Calculated properties

According to PBEsol, Sr<sub>8</sub>In<sub>2</sub>P (space group #2) has an average DOS within approximately ±0.4 eV of the Fermi level of 0.905 states/eV per atom. At the r²SCAN+D3(BJ)-ATM level, Si<sub>Al</sub> (next to 1 Cl) in Al<sub>2</sub>Te<sub>2</sub>ClI (space group #8) (1 in 12) (remark: doubtful) shows an energy of substitution of 2.44 eV. According to HSE06, a (101)-oriented surface of TaV<sub>2</sub>Fe<sub>3</sub> (space group #123) (10.7 Å film) has a work function of 3.67 eV. At the r2SCAN level, a (11-20) film of Ba2MgAu6Al (about 10 Å thick (on the ordered crystal's own axes), with Ag for the outermost Au) shows a calculated E<sub>g</sub> of 0.00 eV.